Calculated properties

3C-SiC (F-43m), vanadium (V, which isn't a vacancy) on Si's site, 3C polytype, charge 0, spin 1/2, about D2d symmetry, nucleus: Si with 4 C at 1.88 to 1.89 Å, 3.09 Å from the atom with the most spin, mean of 4 alike | PBEsol on HSE06 geometries (remark: not a gapped ground state in this method; the isotropic part lacks core polarization) | isotropic hyperfine constant a(²⁹Si): -0.31 MHz | ²⁹Si anisotropic hyperfine parameter b (with A∥ = a + 2b): -0.22 MHz